DFT results

compound, space group, theory, result
MoV6W, Amm2, MACE-MPA-0 (machine-learned potential), polycrystalline shear modulus in the Voigt-Reuss-Hill approximation 47.44 GPa; VRH Young's modulus 132.8 GPa; ν_VRH 0.400; longitudinal wave speed c_L in a polycrystal 5.731 km s⁻¹; aggregate shear-wave velocity V_S 2.341 km s⁻¹; Debye temperature Θ_D from the average sound velocity 327.0 K
Ba2GaAl, R3m, PET-OMAD-S (machine-learned potential), polycrystalline shear modulus in the Voigt-Reuss-Hill approximation 27.83 GPa; VRH Young's modulus 58.46 GPa; C11 51.57 GPa; C12 5.41 GPa; C13 1.92 GPa; C33 75.42 GPa
Al4Cu3Ru, Cmmm, MACE-MPA-0 (machine-learned potential), polycrystalline shear modulus in the Voigt-Reuss-Hill approximation 61.57 GPa; VRH Young's modulus 162.4 GPa; ν_VRH 0.319; longitudinal wave speed c_L in a polycrystal 6.066 km s⁻¹; aggregate shear-wave velocity V_S 3.130 km s⁻¹; Debye temperature Θ_D from the average sound velocity 441.5 K
Cu2Mg3, P-3m1, PET-MAD-S 1.6 (machine-learned potential), polycrystalline shear modulus in the Voigt-Reuss-Hill approximation 23.88 GPa; VRH Young's modulus 62.91 GPa; C11 82.30 GPa; C12 52.87 GPa; C13 34.09 GPa; C33 110.6 GPa